Crystal & Symmetry & Case & Theory & Remark & Result & lab value \\
\hline
brunogeierite (GeFe$_{2}$O$_{4}$) & - & -2% biaxial strain in the (111) plane & GGA-PBEsol & - & calculated band gap 0.00 eV & unstrained GeFe2O4 (spinel, Fd-3m): optical gap = 2.3 eV (single crystal, approximate, optical absorption edge) \\
Ta$_{7}$V & #166 & - & revTPSS & - & density of states within about 0.2 eV of the Fermi energy 1.420 states/eV per atom & - \\
bixbyite-type ferric oxide & - & - & GGA-PBEsol & doubtful & ΔH$_{f}$ -1.19 eV/atom & Fe2O3 (hematite, R-3c): formation enthalpy = -196.5 kcal/mol (298 K) \\
Ca$_{2}$LaAg$_{2}$Ga$_{7}$ & #166 & on the lattice of Ca2LaAg2Al7 & AM05 & - & density of states within about 0.4 eV of the Fermi energy 0.385 states/eV per atom & - \\